Calculated properties

Bi$_2$In$_2$Pd$_3$ (R$\bar{3}$m); r2SCAN+rVV10; permittivity at 633 nm (ε1) -4.0; permittivity at 633 nm (ε2) 16
CrW$_4$V$_4$ (I4/mmm); r²SCAN; shear modulus 71.5 GPa; Young's modulus 196 GPa; Poisson ratio 0.37; density 12.9 g/cm³; hydrostatic bulk modulus 257 GPa; universal anisotropy index 0.78
RuMg$_2$Er$_2$ (I4/mmm); r²SCAN; resistivity times mean free path along worst axis 18.7 ×10⁻¹⁶ Ω m²
Pa$_2$FeGeO$_8$ (Cmmm); r2SCAN+U; magnetic moment 0.00 μB/atom
Au$_2$Ag$_3$La$_3$ (P$\bar{6}$2m); r²SCAN; nearest neighbours (Ag–Ag) 3.01 Å; nearest neighbours (Ag–Au) 3.01 Å; nearest neighbours (La–Au) 3.13 Å
WO$_3$ (P$\bar{4}$2$_1$m); r²SCAN; density 6.90 g/cm³ [lab value: WO3 (monoclinic, P21/c): density = 7.2 g/cm³]
InNi$_9$Ge$_2$ (P4/mmm); r²SCAN; states at the Fermi level per eV per atom of its element (Ni 3d) 0.85; states at the Fermi level per eV per atom of its element (In 5s) 0.11; states at the Fermi level per eV per atom of its element (In 5p) 0.058; states at the Fermi level per eV per atom of its element (Ge 4s) 0.026; states at the Fermi level per eV per atom of its element (Ge 4p) 0.090
FeHfSc$_2$ (Cmcm); r²SCAN; mean Bader charge (Sc) 1.25 e; mean Bader charge (Hf) -0.24 e; mean Bader charge (Fe) -2.27 e
Fe$_4$CaRbAs$_4$ (P4/mmm); r²SCAN; states at the Fermi level per eV per atom of its element (Ca 3d) 0.11; states at the Fermi level per eV per atom of its element (Fe 3d) 1.13; states at the Fermi level per eV per atom of its element (As 4s) 0.013; states at the Fermi level per eV per atom of its element (As 4p) 0.10
SnGa$_2$I$_6$ (R3); r2SCAN with spin–orbit coupling; valence spin splitting 0.00 meV; conduction spin splitting 150 meV
Ag$_3$BaSi$_2$ (C2/m); r²SCAN; states at the Fermi level 0.48 per eV per atom
InZnNb$_6$ (Cmmm); r²SCAN; shear modulus 60.1 GPa; Young's modulus 161 GPa; Poisson ratio 0.34; density 8.58 g/cm³; hydrostatic bulk modulus 164 GPa; universal anisotropy index 1.4
RhAcRbO$_3$ (C2/m); r²SCAN; states at Fermi level with spin-orbit coupling 0.15 per eV per atom
C$_{16}$H$_{18}$N$_2$S$_2$ (P2$_1$/c); r2SCAN+rVV10; calculated least direct gap 3.17 eV
AgRbB$_2$Cl$_8$ (R$\bar{3}$); r2SCAN+rVV10; nearest neighbours (B–Cl) 1.85 Å; nearest neighbours (Ag–Cl) 2.76 Å; nearest neighbours (Rb–Cl) 3.44 Å
Au$_3$Pd$_4$ (C2/m); r²SCAN; mean Bader basin volume (Pd) 15.7 Å³; mean Bader basin volume (Au) 17.3 Å³